Compound	Functional	Remark	Result
CHCHCHC_ads → CHCHCC_ads + H_ads on aluminum-terminated Al<sub>3</sub>Ti(110)	harmonic transition-state theory on RPBE//rev-vdW-DF2	-	log10(k<sub>1</sub>/s⁻¹), forward step, T = 200 °C 2.4; log10(k<sub>1</sub>/s⁻¹), forward step, T = 300 °C 4.3; log10(k<sub>1</sub>/s⁻¹), forward step, T = 400 °C 5.7; log10(k<sub>rev</sub>/s⁻¹) at 300 °C, per site at unit coverages 10.1
AlHBr<sub>2</sub>(ads) → AlBr<sub>2</sub>(ads) + H(ads) on the Mo(110) surface	harmonic transition-state theory on optB88-vdW//rev-vdW-DF2	the same calculation in rev-vdW-DF2 missed its lab check on barriers	log10(k<sub>1</sub>/s⁻¹), forward step, T = 200 °C 12.4; log10(k<sub>1</sub>/s⁻¹), forward step, T = 300 °C 12.6; log10(k<sub>1</sub>/s⁻¹), forward step, T = 400 °C 12.7; log10(k<sub>rev</sub>/s⁻¹) at 300 °C, per site at unit coverages 11.8; log10 of the reaction probability per gas-surface collision at 300 °C 0.0